DFT results

rhombohedral Cu1 Nb1 O3 (R-3c, #167), Mo_Nb, site fraction 1/8 by PW91 -> computed gap between filled and empty levels 0.000 eV
monoclinic Al1 As1 In4 Sb4 (Cm, #8), Hg_In (site 1 of 4), site fraction 1/12 by PBEsol -> computed gap between filled and empty levels 0.000 eV
tetragonal Pb2 S1 Te1 (P4/mmm, #123) by PBEsol -> computed gap between filled and empty levels 0.000 eV
HgCd2S2Se (P3m1), In substituting for Cd (next to 3 S and 1 Se), 25% In by HSE06+D3(BJ) -> computed gap between filled and empty levels 0.000 eV